- AgNa₃Br₄ in Pm-3m: AM05 (remark: doubtful) hole effective mass mh* harmonically averaged over directions 0.572 m0
- rock-salt magnesium oxide: PBEsol hole effective mass mh* harmonically averaged over directions 0.840 m0
- K2CaF4 in I4/mmm: PBEsol (remark: doubtful) hole effective mass mh* harmonically averaged over directions 4.798 m0
- magnesite (magnesium carbonate), (0001) in-plane biaxial strain of -0.5%: PBE+D4 hole effective mass mh* harmonically averaged over directions 3.326 m0, E(ε) − E(0) 0.385 meV atom⁻¹, direction-averaged in-plane stress σip (positive for tension) -1.342 GPa
- ordered Hf₀.₂₅Zr₀.₇₅NiSn in P-43m: PBEsol hole effective mass mh* harmonically averaged over directions 0.604 m0, polycrystalline shear modulus in the Voigt-Reuss-Hill approximation 80.73 GPa, Young's modulus E in the Hill approximation 202.2 GPa, highest Gamma-point phonon wavenumber of the calculated cell 236.5 cm^-1, ΔH_mix relative to HfNiSn (F-43m) and ZrNiSn (F-43m) 0.214 meV atom⁻¹, Poisson's ratio νH in the Hill approximation 0.253
- ScNaSe₂ in R-3m: PW91 hole effective mass mh* harmonically averaged over directions 0.369 m0
- GaAl2P2As in P3m1, on the lattice of InAl2P2As: PBEsol hole effective mass mh* harmonically averaged over directions 0.181 m0
- rock-salt MgS in Fm-3m: revTPSS hole effective mass mh* harmonically averaged over directions 0.501 m0
- zinc-blende gallium phosphide in F-43m, (001) in-plane biaxial strain of +1%: PBEsol hole effective mass mh* harmonically averaged over directions 0.199 m0, polycrystalline shear modulus in the Voigt-Reuss-Hill approximation 52.52 GPa, Young's modulus E in the Hill approximation 129.6 GPa, E(ε) − E(0) 1.653 meV atom⁻¹, Poisson's ratio νH in the Hill approximation 0.234 [experimental value: unstrained GaP (F-43m): shear modulus 56.5 GPa, Young's modulus 140 GPa; unstrained GaP (zincblende, F-43m): hole mass 0.62 m_e, Poisson's ratio 0.307]
- zinc-blende ZnO, at a pressure of 10 GPa: PBEsol hole effective mass mh* harmonically averaged over directions 0.385 m0, polycrystalline shear modulus in the Voigt-Reuss-Hill approximation 29.38 GPa, Young's modulus E in the Hill approximation 83.82 GPa, C11 206.8 GPa, C12 182.1 GPa [experimental value: ZnO (P63mc) at ambient pressure: hole mass 0.59 m_e (overall value), shear modulus 45.6 GPa (polycrystal, 298 K), Young's modulus 123.5 GPa (ceramic, pore-free)]
- GaBP2 in P-4m2: optB88-vdW hole effective mass mh* harmonically averaged over directions 0.249 m0, polycrystalline shear modulus in the Voigt-Reuss-Hill approximation 81.85 GPa, Young's modulus E in the Hill approximation 196.2 GPa, C11 222.2 GPa, C12 29.97 GPa
- ZnCaSrN₂ in Cmcm: optB88-vdW (remark: doubtful) hole effective mass mh* harmonically averaged over directions 0.823 m0
- PtHfSi in F-43m: LDA hole effective mass mh* harmonically averaged over directions 0.448 m0, polycrystalline shear modulus in the Voigt-Reuss-Hill approximation 72.77 GPa, Young's modulus E in the Hill approximation 192.9 GPa, C11 256.6 GPa, C12 148.5 GPa
- Al2AsSb in P-4m2, +0.75% biaxial strain in the (001) plane: r²SCAN hole effective mass mh* harmonically averaged over directions 0.220 m0, E(ε) − E(0) 0.895 meV atom⁻¹, direction-averaged in-plane stress σip (positive for tension) 0.749 GPa
- BN in F-43m, -2% biaxial strain in the (111) plane: RPBE hole effective mass mh* harmonically averaged over directions 0.535 m0
- GaB₂N₂P in I-4m2, (001) in-plane biaxial strain of +1.2%: PBEsol hole effective mass mh* harmonically averaged over directions 0.341 m0, polycrystalline shear modulus in the Voigt-Reuss-Hill approximation 158.8 GPa, Young's modulus E in the Hill approximation 377.0 GPa, C11 421.7 GPa, C12 33.43 GPa
- antifluorite Rb2S in Fm-3m: MS2 (remark: doubtful) hole effective mass mh* harmonically averaged over directions 3.029 m0
- wurtzite aluminum nitride in P6₃mc, (0001) in-plane biaxial strain of -2%: WC hole effective mass mh* harmonically averaged over directions 0.885 m0
- ordered AlP₀.₅Sb₀.₅ in P-4m2, at a pressure of 4 GPa: PBE hole effective mass mh* harmonically averaged over directions 0.252 m0
- BaLiAs in P6₃/mmc: LDA hole effective mass mh* harmonically averaged over directions 0.170 m0, polycrystalline shear modulus in the Voigt-Reuss-Hill approximation 30.90 GPa, Young's modulus E in the Hill approximation 74.60 GPa, C11 87.86 GPa, C12 18.68 GPa
- LaKO₂ in R-3m: PBEsol+D3(BJ) (remark: doubtful) hole effective mass mh* harmonically averaged over directions 1.473 m0
- ordered Sc₀.₅Al₀.₅N in P-4m2, (100) in-plane biaxial strain of +1.5%, no out-of-plane cell relaxation: PBE hole effective mass mh* harmonically averaged over directions 1.979 m0, E(ε) − E(0) 6.619 meV atom⁻¹, direction-averaged in-plane stress σip (positive for tension) 5.428 GPa
- ordered Sr₁.₅Ca₀.₅ZnN₂ in Amm2: LDA (remark: doubtful) hole effective mass mh* harmonically averaged over directions 0.750 m0
- rock-salt strontium sulfide in Fm-3m: r²SCAN hole effective mass mh* harmonically averaged over directions 0.573 m0
- ordered In₀.₅Ga₀.₅P in P3m1, in the unit cell of InAlP₂: LDA hole effective mass mh* harmonically averaged over directions 0.171 m0
- In2AlP3 in Imm2: LDA hole effective mass mh* harmonically averaged over directions 0.221 m0
- rock-salt BaS in Fm-3m: GLLB-SC hole effective mass mh* harmonically averaged over directions 0.693 m0
- B₂PSb in R3m, under uniaxial strain of +1.5% in the [0001] direction: PBE+D3(BJ) hole effective mass mh* harmonically averaged over directions 0.263 m0
- ordered In₀.₅Ga₀.₅N in P3m1: LDA (VWN) hole effective mass mh* harmonically averaged over directions 0.166 m0
- rock-salt lead selenide in Fm-3m, under uniaxial strain of +2.4% in the [001] direction: PBEsol (remark: doubtful: the gap is so narrow that the bands may be inverted) hole effective mass mh* harmonically averaged over directions 0.099 m0 [experimental value: unstrained PbSe (halite, Fm-3m): hole mass 0.34 m_e]
- Zn₂MgO₃ in I4/mmm, under uniaxial strain of -1.5% in the [001] direction: MS2 (remark: doubtful) hole effective mass mh* harmonically averaged over directions 1.078 m0
- ordered CdS₀.₅Se₀.₅ in P-4m2: RPBE hole effective mass mh* harmonically averaged over directions 0.255 m0